Computed values

Task: estimate the r2SCAN result for an O vacancy with added S near the interface of amorphous HfO2 on amorphous InGa3Zn2O8 (0.7 Å into the amorphous InGa3Zn2O8 from interface 1) (remark: one site in one model; the glass itself may hold the carrier; includes a wider rearrangement of the stack; an unsure charge correction; the same calculation in HSE06 missed its lab check).
Answer: transition level above valence band of amorphous InGa3Zn2O8 (+6/0) 1.57 eV